Crystal, Method, Remark, Result
Ru(PF2)* → Ru* + PF2* on the Ru(0001) surface, harmonic transition-state theory on RPBE//rev-vdW-DF2, the saddle has no imaginary mode on a rigid slab, "200 °C forward rate constant, log10(k/s⁻¹) 7.4; 300 °C forward rate constant, log10(k/s⁻¹) 8.3; 400 °C forward rate constant, log10(k/s⁻¹) 8.9; log10 of the reverse rate coefficient in s⁻¹ per surface site at 300 °C, for unit coverages of the reacting species 7.7"
surface reaction AlH2I_ads → AlHI_ads + H_ads on single-crystal Mo(110), harmonic transition-state theory on optB88-vdW//rev-vdW-DF2, the same calculation in rev-vdW-DF2 missed its lab check on barriers; a bond is so stretched that an adsorbate may be little more than its pieces, "200 °C forward rate constant, log10(k/s⁻¹) 12.8; 300 °C forward rate constant, log10(k/s⁻¹) 12.9; 400 °C forward rate constant, log10(k/s⁻¹) 13.0"